DFT results

a single B adatom on Mo(211) | DFT (PBEsol) (remark: the same calculation in r2SCAN+rVV10 missed its lab check on barriers) | E_d (hopping, easiest direction): 0.851 eV
H/InP(110) (single adatom, bare surface) | HSE06//r2SCAN+rVV10 (remark: the same calculation in r2SCAN+rVV10 missed its lab check on barriers) | E_d (hopping, easiest direction): 1.353 eV | hopping barrier in the direction with the second-lowest diffusion barrier: 1.608 eV
a single Ag adatom on Ni(111) under 1.5% of biaxial tension | RPBE (remark: not checked against measurements) | E_d (hopping, easiest direction): 0.047 eV
isolated Co adatom on Cu(111) whose top layer contains Pt at a fraction of 1/4 | r2SCAN+rVV10 (remark: not checked against measurements; the added element's arrangement is assumed) | E_d (hopping, easiest direction): 0.180 eV
iron adatom on tantalum (110) | RPBE (remark: the same calculation in r2SCAN+rVV10 missed its lab check on barriers; functionals disagree on its spin) | E_d (hopping, easiest direction): 0.463 eV
lone Nb adatom on TiN(111) with O filling all the sites that the next N layer would occupy | RPBE (remark: the same calculation in r2SCAN+rVV10 missed its lab check on barriers; an idealized termination) | E_d (hopping, easiest direction): 1.532 eV